formula & space group & case & functional & remark & e²Qq/h (⁵⁵Mn) [MHz] & asymmetry parameter of the electric-field-gradient (EFG) tensor \\
\hline
wurtzite GaN & P6$_3$mc & Mn-on-Ga substitution complexed with a Cd-on-Ga substitution, charge -1, spin 2, about Cs symmetry, nucleus: Mn with 4 N at 1.87 to 2.01 Å, part of the defect and with the most spin & HSE & not checked against measurements & -33.7 & 0.86 \\